Crystal & Space group & System & Functional & Remark & Result \\
\hline
Si dangling bond back-bonded to three O atoms near the interface of SiO$_2$ on Si$_{0.5}$Ge$_{0.5}$(001) strained to Si & - & 3.6 Å into the amorphous SiO2 from interface 2, total charge 0, reaction: Si-Cl + H2O → Si-OH + HCl & RPBE + transition-state theory with a kT/h prefactor & one path at one site in one model; not checked against measurements & log10(k$_{rev}$/s⁻¹) with zero-point energy correction at 125 °C -4.2; log10(k$_{rev}$/s⁻¹) with zero-point energy correction at 400 °C 3.0 \\
interstitially incorporated Au in amorphous W$_{50}$Si$_{20}$N$_{30}$ & - & relaxed from the largest voids, mean over sites & RPBE on r2SCAN geometries & the same calculation in r2SCAN missed its lab check; a learned potential made the glass; an estimate, as the glass settled further at some sites; single hops understate the barrier to diffusion & saddle-point energy of the lowest-barrier hop relative to bulk Au 3.02 eV \\
a-InGaZnO (In:Ga:Zn = 3:2:1) & - & In atom (bonded to 6 O at 2.11 to 2.56 Å), defect-free, quenched sample 3 & r2SCAN with semicore states & such values missed their lab check, which had only other elements; a learned potential made the glass & C_Q(¹¹⁵In) 116 MHz \\
non-crystalline Ga-Zn oxide of metal composition Ga:Zn = 1:1 & - & O atom (bonded to 4 Zn; 2.71 Å from the defect) at interstitial H (charge -1; as H on metal; nearest metals Zn at 1.7 Å, Ga at 1.8 Å, Zn at 3.1 Å, Zn at 3.2 Å and Ga at 3.2 Å) & HSE06 on r2SCAN geometries & such values missed their lab check; a learned potential made the glass; usually not the lowest form at this charge & C_Q(¹⁷O) 0.63 MHz \\
slab model of the orthorhombic Pca21 ZrO$_2$ (101) surface (free-standing, 8 cation layers) & - & polar axis c, with 1 H2O taken up on each face and 1 × (H⁺ taken off on the positive face and H⁺ added on the negative face) per 37 Å² cell & r2SCAN+rVV10 & not checked against measurements; the bare film is only metastable; sensitive to the arrangement of H & ionization potential change ΔI compared with the bare slab (bulk valence band top to vacuum level, both faces averaged) -0.34 eV \\
hydroxylated α-Al$_2$O$_3$(0001) slab carrying 15.3 bridging OH groups per square nanometre & - & reaction O-AlMeCl* + N2O → O-AlCl(OMe)* + N2 (oxidant's insertion; following O-H* + AlMe2Cl → O-AlMeCl* + CH4; the grafted Al is bonded to one O and two OH of the surface), 1.37 nm² cell & transition-state theory on rev-vdW-DF2//r2SCAN+rVV10 & not checked against measurements & log10 k for the surface reaction of the adsorbed reactant (k in s⁻¹, 300 °C) -1.0; log10 k for the surface reaction of the adsorbed reactant (k in s⁻¹, 400 °C) 0.9 \\
SiO$_2$/Si(001) stack compressed biaxially by 1.5% & - & Si atom (bonded to 1 O at 1.62 Å and 3 Si at 2.30 to 2.31 Å; bonded to the added O; 7.4 Å into the Si from the interface) at interstitial O (charge 0; 8.1 Å into the Si from the interface) in a stack & HSE06 ΔSCF & atoms' shifts narrowly missed their lab check; one small model of the interface; the frozen core made Si's shifts 12% too large in test molecules & Si 2p core-level shift relative to the same atom in the defect-free structure 0.52 eV \\
bare ruthenium (0001) substrate & - & gain peak (mostly the C-H stretch of CH3 bonded to Al and Ru) in the infrared difference spectrum (after less before, reacting groups only, field normal to the surface, 20 cm-1 line width) of the step AlMe3 → AlMe2* + Me*, 1.0 nm² cell & r2SCAN+rVV10 & not checked against measurements; the product may have lower forms & IR intensity gain per cell, expressed as a single line of equal peak height 8.9 km/mol \\
PdSi (palladium monosilicide) & Pnma, orthorhombic & freestanding 1.68-nm-thick (100)-oriented thin film, 24 atomic layers, both faces Si-terminated and cut 0.97 Å above the next Pd layer, 300 K, current along [010] & RPBE on rescaled r2SCAN geometries & not checked against measurements & width-normalized ballistic conductance 8.79 G₀/nm; ballistic conductance per unit cross-sectional area 0.402 ×10¹⁵ S/m²; ratio of ballistic conductance per cross-sectional area to that of the bulk 0.827; conductivity relative to bulk at the same constant relaxation time 0.542 \\
(Mg, Mo)-codoped AlN in the rocksalt structure (37.5% and 12.5% of cation sites, respectively) & - & stress-free, one quasi-random Al24Mg18Mo6N48 cell & r²SCAN & the same calculation in r2SCAN+rVV10 missed its lab check; an electronic state is unsure; a structure has almost no gap, so the k-mesh may be too coarse & ΔE vs. wurtzite (B4) 35.8 meV per formula unit \\
SiH$_4$ adsorbed on the CH$_3$-precovered, Si-terminated C54-TiSi$_2$(111) surface (10.3 CH$_3$/nm²) & - & 1.36 nm² cell & rev-vdW-DF2 & the surface itself rearranges; the layer has a lower arrangement that the search missed; may include a further rebuilding of the surface & d(Si–H) in the adsorbate 1.49 Å \\
amorphous In-Ga-Zn oxide (In:Ga:Zn = 1:3:6) & - & O atom (bonded to 1 In, 1 Ga and 2 Zn; 3.54 Å from the defect) at an O vacancy holding one H (charge -1; as H on metal; the missing O was bonded to 1 In, 1 Ga and 2 Zn; nearest metals Zn at 1.5 Å, Ga at 1.7 Å, Zn at 2.0 Å, In at 2.6 Å and Ga at 3.5 Å) & r²SCAN & such values missed their lab check; a learned potential made the glass; metals trap two of the electrons, and in HSE06 such forms are almost never as stable as charge +1 & C_Q(¹⁷O) 2.97 MHz; asymmetry parameter of the nuclear quadrupole interaction 0.73 \\